First-principles data

formula  space group  case  method  remark  result
α-Al2O3  R-3c, no. 167  Ca–Si complex (Ca(Al)–Si(Al)), charge -1, spin 1/2, about C1 symmetry, nucleus: O with 1 Si at 1.72 Å and 3 Al at 1.90 to 2.06 Å, 1.72 Å from the atom with the most spin  r2SCAN on HSE06 geometries  this charge is never the stable one  ¹⁷O quadrupole coupling constant -2.75 MHz; spin density integrated over the atom's Voronoi cell 0.040 electrons
Ni impurity at the fcc Rh Σ9 (221)[1-10] symmetric tilt GB  -  on Rh sites, solute coverage 1.15 atoms/nm²  DFT-r2SCAN  -  closest Ni-Rh approach 2.59 Å; nickel solute charge by Bader partitioning 0.24 e; Δδ_n (normal expansion, relative to clean GB) -0.02 Å
LiTaO3  R3c, no. 161  brittle cleavage parallel to the (10-11) crystallographic plane, LiNbO3-type, stepped cleavage surface, 5.47 × 9.09 Å in-plane cell at an inter-axis angle of 86°  PBEsol on rescaled r2SCAN geometries  not checked against measurements; may depend on the slab's thickness; the slab may have begun to change phase, so it may depend on the thickness  ideal work of separation to form two relaxed surfaces in the most favorable configuration found with r2SCAN 2.63 J/m^2
monoclinic ZrO2  -  Ta–vacancy complex (Ta(Zr)–V(O)), charge -1, on the O site with 4 Zr at 2.15 to 2.27 Å, atom: Zr with 6 O at 2.11 to 2.23 Å, 2.1 Å from the defect  HSE06 ΔSCF on r2SCAN geometries  such values missed their lab check, which had only other elements  Zr 3d core-level binding energy shift from the defect-free crystal -1.92 eV
amorphous Ti60Si15C25  -  melt-quenched  DFT-PBEsol  some light atoms bonded to each other; a learned potential made the glass  electronic DOS N(ε_F) per atom 0.71 states/(eV atom)
N on Si's site near the interface of HfO2 on Si(001)  -  1.8 Å into the Si from interface 1, the upper (001) face of Si against HfO2  DFT-HSE06  one site in one model; one charge is only metastable; includes a wider rearrangement of the stack; this method missed its lab check  energy of the +1/-1 charge transition level above the valence-band maximum of silicon -0.37 eV; energy of the 0/-1 charge transition level above the valence-band maximum of silicon -0.91 eV; energy of the -1/-3 charge transition level above the valence-band maximum of silicon 1.83 eV
tetragonal (P42/nmc) HfO2 co-doped with 6.25 at.% La and 6.25 at.% Ta (cation basis)  -  coherent with the (001) plane of the polar phase at 0% biaxial strain, in its own most stable orientation, one SQS supercell (Hf28La2Ta2O64)  DFT (LDA)  the same calculation in r2SCAN+rVV10 missed its lab check; the tetragonal cell is distorted, and is tetragonal only on average  ΔE vs. polar Pca21 film 39.5 meV per formula unit
monoclinic Ga2O3  -  C–Si complex (C(O)–Si(Ga)), charge 0, at a 3-fold site of O and a 4-fold site of Ga, C1 symmetry, local vibrational mode: the 2nd highest of 4  DFT-r2SCAN  its lab check passed, but had no case like this; may lie within the host's longitudinal optical band  harmonic vibrational frequency 845 cm⁻¹; ω_harm (defect ²⁸Si → ³⁰Si) 837 cm⁻¹
4H-SiC  -  As–Ti complex (As(Si)–Ti(Si)), 4H polytype, charge 0, spin 1/2, on the hexagonal site of Si and the quasi-cubic site of Si, about Cs symmetry, nucleus: Ti with 4 C at 2.01 to 2.13 Å, part of the defect and with the most spin  DFT-HSE06  -  spin density integrated over the atom's Voronoi cell 0.801 electrons; N_s↑ − N_s↓ in the atom's PAW sphere 0.007 electrons; spin-up minus spin-down p occupation in the atom's PAW sphere 0.006 electrons; atomic d spin population ρ_d (PAW sphere) 0.738 electrons
Co-segregated Mo(110)/Ti(0001) coincidence interface  -  A = 1.05 nm² per solute, coincidence lattice of 15:14 surface meshes, azimuthal rotation 0.4°, Ti strained by 1.4% and -0.6%  DFT-r2SCAN  not checked against measurements; an idealized interface, with no sites tried inside the Ti; the partner has distorted; the host has moments that may be an artifact  E_seg^FS, solute from a bulk substitutional site in Mo to the Mo fracture surface (negative = binding) -0.47 eV
low-density a-InGaZnO4 (ρ = 5.53 g/cm³)  -  O atom (of a hydroxyl; neighbours In at 2.18 Å (which has 6 O), In at 2.25 Å (6 O); H at 0.967 Å; 0.97 Å from the defect) at interstitial H (charge +1; as a hydroxyl; nearest metals In at 2.7 Å, In at 2.8 Å, In at 3.0 Å, Ga at 3.2 Å and Ga at 3.3 Å), broadening of 1 eV, energy axis shifted so the ZnO peak matches experiment  r2SCAN with half a core hole  not checked against measurements; a learned potential made the glass; includes a lasting rearrangement of the glass  O K-edge absorption intensity at the top of peak 1 of 2 (as a cross section) 0.99 Mb; σ_abs at O K-edge peak 2 of 2 0.92 Mb
gas-phase dissociative ionization e⁻ + Pt(MeCp)HMe2 → PtHMe2⁺ + MeCp + 2 e⁻  -  -  B2GP-PLYP-D3(BJ)//ωB97X-D3(BJ)  not checked against measurements  thermochemical threshold at 0 K 10.42 eV
amorphous In-Zn oxide (In:Zn = 5:1)  -  O atom (bonded to 2 In and 1 Zn; to 3 In without the defect; 1.69 Å from the defect) at interstitial H (charge -1; as a hydroxyl; nearest metals Zn at 2.2 Å, In at 2.3 Å, In at 2.6 Å, In at 2.8 Å and In at 3.4 Å)  DFT-r2SCAN  such values missed their lab check; a learned potential made the glass; it may ionize in a larger cell; metals trap two of the electrons, and in HSE06 such forms are almost never as stable as charge +1  ¹⁷O quadrupolar coupling constant C_Q 4.16 MHz; quadrupolar asymmetry parameter η_Q 0.47
interphase-boundary diffusion of Cl along coincidence-matched Rh(111)/Al-terminated α-Al2O3(0001)  -  3:1 supercell match, relative rotation 30°, with the strain (-2.2% and -2.2%) applied to Al2O3  DFT-PBEsol  the same calculation in r2SCAN missed its lab check; an idealized interface; the cell's two interfaces act on each other across the thin layer  segregation energy, E_seg, with respect to the most stable bulk site in Rh (negative for attraction) -1.99 eV
bare Si0.5Ge0.5(100), with buckled dimers (p(2×2))  -  F atom (in F3S; bonded to S; F-S 1.75 Å; one of 2 alike) of reacted SF6 (split into F3S (on Ge), F (on Ge) and 2 × F (on Si)), coverage 0.82 per nm²  r2SCAN ΔSCF on r2SCAN+rVV10 geometries  not checked against measurements; one random arrangement of the alloy; other products may be lower  F 1s XPS chemical shift referenced to the F atom bonded to S in the free SF6 molecule -5.83 eV; ΔBE_initial(F 1s) vs. F bonded to S in SF6(g) -2.66 eV; F 1s core-level shift minus its initial-state part, relative to F bonded to S in gas-phase SF6 -3.17 eV
Ni at the Σ7 (321)[-111] symmetric tilt grain boundary in bcc Mo  -  substituting for Mo 2.0 Å from the boundary plane, one solute atom per 0.93 nm²  DFT-r2SCAN  this method missed its lab check  energy change on moving the solute from a substitutional site in bulk Mo to the segregation site -0.56 eV
Ga-Zn-O in the amorphous phase (Ga:Zn at. ratio 1:2)  -  O atom (bonded to 2 Ga and 2 Zn; to 1 Ga and 2 Zn without the defect; 2.61 Å from the defect) at interstitial H (charge -1; as H on metal; nearest metals Zn at 1.7 Å, Ga at 1.7 Å, Zn at 2.7 Å, Zn at 3.0 Å and Zn at 3.1 Å)  DFT-r2SCAN  not checked against measurements; a learned potential made the glass; usually not the lowest form at this charge; without the cell's charged background, about 0.2 eV higher per unit of positive charge; with the core hole its sign may differ  initial-state contribution to the O 1s binding energy shift from the average over O atoms in the defect-free film -0.29 eV; O 1s BE shift (initial state only, same atom, defective minus pristine) 0.40 eV
Si4O5N2 with an amorphous structure  -  reaction Si-O + HBr → Si-Br + H-O of one molecule with one Si-O bond, at one 1.62 Å bond picked for a low transition state, with the attacked Si bonded to 2 O and 2 N, and the leaving O to 2 Si at an angle of 132° to the bond, before the molecule comes  r2SCAN+rVV10  a learned potential made the glass  Bader effective charge of the Si being attacked 3.18 e; AIM charge on the departing oxygen atom -1.63 e
clean (100) surface of MgO  -  C atom (bonded to O and Mo, and to O of the surface) of intact adsorbed Mo(CO)6, surface coverage 0.71 nm⁻²  r2SCAN on r2SCAN+rVV10 geometries  a bond of the surface opens  Bader charge on C in the ground state 1.08 e
regular Hf-O bond near the interface of HfO2-covered GaAs(110)  -  1.8 Å into the amorphous HfO2 from interface 1, the upper (110) face of GaAs against HfO2, total charge 0, reaction: Hf-O + H2 → Hf-H + H-O  r2SCAN+rVV10  one path at one site in one model; the products have a lower arrangement; not checked against measurements  E_FS − E(site⁰) − E(H2, gas) 1.11 eV
clean Si(100) p(2×2) with buckled dimers  -  reaction Zr(NEtMe)4 → Zr(NEtMe)3* + NEtMe* (dissociative adsorption), 1.18 nm² supercell  HSE06-D3(BJ)//r2SCAN+rVV10  r2SCAN+rVV10 missed its lab check on barriers; a higher saddle may lie on the way; crowded by its periodic images; the saddle covers only a later part of the step  intrinsic activation energy (adsorbed state to transition state) 1.32 eV; relative energy of the TS (separated reactants = 0) -3.12 eV
NaCl  Fm-3m, no. 225  under [100] uniaxial tensile stress  DFT-r2SCAN  -  initial modulus of elasticity 56 GPa
cleavage of the In-O bond of an In(OH)2(H2O)-OSn(OH)3 model cluster (oxide of In, Ga, Zn or Sn, e.g. IGZO, ITO) by HF in water  -  3 extra explicit H2O, [etchant] = 1 M, incoming ligand coordinates to the metal first  LC-ωPBE-D3(BJ)/SMD//B3LYP-D4  this method missed its lab check; includes the metal's uptake of water; the metal may hold too few waters; forms with a further bridge, which can be much lower, were left out  G_rel of the reactant complex (RC) at 25 °C, with the infinitely separated reactants set to zero -96.2 kJ mol⁻¹; ΔG_TS1 vs. isolated reactants (In–F bond making plus 2 H transfers, T = 25 °C) -66.8 kJ mol⁻¹; relative free energy of the pre-cleavage intermediate carrying a new non-aqua ligand on the metal (25 °C, sum of isolated reactants set to zero) -116.9 kJ mol⁻¹; ΔG of TS2 vs. separated reactants (In–O cleavage, 25 °C) -73.3 kJ mol⁻¹
ZnTe (space group F-43m) doped with 5.6×10²⁰ cm⁻³ Br occupying 3.12% of the Te sublattice  -  neutral dopants in a periodic supercell, lattice constants fixed at the undoped r2SCAN+rVV10 values, without SOC  TASK on r2SCAN geometries  not checked against measurements  L-valley offset from the conduction band edge in the undoped material 0.259 eV; change in L-valley energy upon doping, measured from the conduction band edge 0.200 eV